Calculated properties

Crystal  Symmetry  System  measured  Method  Remark  Result
rock-salt europium(II) sulfide  Fm-3m  -0.8% uniaxial strain along [111]  unstrained EuS (Fm-3m): saturation moment per atom 3.4 μB (extrapolated to 0 K)  TPSS  -  net magnetic moment μ 3.47 μB per atom
SnGeSi2O8  C2  -  -  GGA-PBEsol  -  effective mass of electrons 0.60 m₀
CsH2SbO4  P21  -1.5% biaxial strain in the (001) plane  -  MACE-MPA-0 (machine-learned potential)  -  total energy per atom referenced to zero strain 1.163 meV per atom; avg. in-plane stress (+ = tension) -0.684 GPa
AgO4I  I-42m  -  -  revPBE+D3(BJ)  -  G_VRH 7.00 GPa; VRH-averaged elastic modulus E 19.70 GPa; elastic constant C11 48.68 GPa; elastic constant C12 46.89 GPa; elastic constant C13 24.24 GPa
cobalt monosilicide  F-43m  -  -  RPBE  -  calculated band gap Eg 0.00 eV
orthorhombic GeS  Pnma  -  formation enthalpy -69 kJ/mol (orthorhombic)  PET-OMat-S (machine-learned potential)  doubtful: it includes the strain energy of another functional's geometry  formation energy from the elements -0.26 eV atom⁻¹
HfW3C2  P63/mmc  -2% biaxial strain in the (0001) plane  -  vdW-DF-cx  -  cell volume per atom 13.0 Å³ per atom
GaAl6N7  R3m  -3% biaxial strain in the (0001) plane  -  r2SCAN+D3(BJ)  -  calculated band gap Eg 3.15 eV
ordered Zr0.5Ti0.5Si2  C2/m  -0.5% biaxial strain in the (010) plane  -  GGA-PBEsol  -  cell volume per atom 15.0 Å³ per atom
NiAgIn2  P2/m  -  -  MACE-MPA-0 (machine-learned potential)  -  cell volume per atom 20.4 Å³ per atom
PdPtMn2  F-43m  -  -  GGA-PBEsol  not the ground state  cell volume per atom 14.3 Å³ per atom
ordered GaSe0.75S0.25  P3m1  -2.4% biaxial strain in the (0001) plane  -  PBE+D3(BJ)  -  total energy per atom referenced to zero strain 10.91 meV per atom; avg. in-plane stress (+ = tension) -3.074 GPa
fluorite-type tin dioxide  -  -  SnO2 (rutile, P42/mnm): Poisson's ratio 0.294 (298 K, Hill average from single-crystal constants, ultrasonic pulse)  GGA-PBE  doubtful  mean density of states in a window of roughly ±0.2 eV centred on EF 0.015 states/eV per atom; elastic constant C11 467.9 GPa; elastic constant C12 45.62 GPa; ν_VRH 0.365
wurtzite gallium phosphide  -  +3% biaxial strain in the (0001) plane  -  GFN1-xTB (tight binding)  -  total energy per atom referenced to zero strain 18.37 meV per atom; avg. in-plane stress (+ = tension) 4.123 GPa
ScTiCo4  F-43m  -  -  SevenNet-0 (machine-learned potential)  -  formation energy from the elements -0.36 eV atom⁻¹
antimony(III) telluride  -  sheet, +6% biaxial strain in its plane  -  r2SCAN+D3(BJ)  -  calculated band gap Eg 0.35 eV